Simulation summary

Cu3Sc2InO6 in P63/mcm by r2SCAN+U => computed electronic band gap 2.37 eV
RbBa2SiO4F in I4/mcm by G0W0 with spin-orbit coupling => computed electronic band gap 7.17 eV
PdGeO4 in P2/m by hybrid DFT (HSE06) => computed electronic band gap 1.29 eV
Ca2ScNbO6 in R3 by DFT (r2SCAN) => computed electronic band gap 4.09 eV
InF3 in R-3c by hybrid DFT (HSE06) => computed electronic band gap 6.45 eV; vs lab value: band gap = 8.2 eV
MgHgZn2S4 in I-42m by hybrid DFT (HSE06) => computed electronic band gap 2.69 eV
Ge2As2Se in Cmc21 by hybrid DFT (HSE06) => computed electronic band gap 0.72 eV
CaCdF4 in I41/amd by hybrid DFT (HSE06) => computed electronic band gap 6.58 eV
Ca3Al2Si2Te2 in R-3m by hybrid DFT (HSE06) => computed electronic band gap 0.29 eV
BaPbLa2Ga2O8 in P21 by hybrid DFT (HSE06) => computed electronic band gap 4.96 eV
Na2Pd3PtSe6 in P-3m1 by r2SCAN+rVV10 => computed electronic band gap 1.03 eV
Cu2MgTiS4 in P-42m by hybrid DFT (HSE06) => computed electronic band gap 2.48 eV
Cs2AgNbTe4 in C2 by hybrid DFT (HSE06) => computed electronic band gap 1.66 eV
Ba8Bi3C6H6Te3I4F15 in P3 by hybrid DFT (HSE06) => computed electronic band gap 0.00 eV
NaPb2Mn2V3O12 in I-42d by r2SCAN+U => computed electronic band gap 2.45 eV
BaSr2Ti2GeO9 in P4/mmm by hybrid DFT (HSE06) => computed electronic band gap 3.26 eV
Rb2AuAs in Cmcm by hybrid DFT (HSE06) => computed electronic band gap 1.56 eV
HgIn2Se2 in P-6m2 by hybrid DFT (HSE06) => computed electronic band gap 1.40 eV
Sr5Cu6O14 in P-1 by r2SCAN+U => computed electronic band gap 0.54 eV
RuAsSe in P21/c by hybrid DFT (HSE06) => computed electronic band gap 1.83 eV
Ta2Ru4CdSn in I41/amd by hybrid DFT (HSE06) => computed electronic band gap 0.30 eV
CsVSe2 in C2/c by hybrid DFT (HSE06) => computed electronic band gap 1.10 eV
MgCd3Te4 in P-43m by r2SCAN+rVV10 => computed electronic band gap 1.61 eV
CrTiTaO6 in P312 by DFT (r2SCAN) => computed electronic band gap 1.98 eV